ZrNi2Si2 (I4/mmm) by LDA -> near-Fermi-level density of states (DOS, window half-width ≈ 0.2 eV) 0.575 states/eV per atom
PdNbTa (P4/nmm), biaxially strained by -4.5% in the (001) plane, cell otherwise fixed by r2SCAN -> near-Fermi-level density of states (DOS, window half-width ≈ 0.2 eV) 0.635 states/eV per atom, E(ε) − E(0) 111.1 meV per atom, mean in-plane stress (negative in compression) -25.83 GPa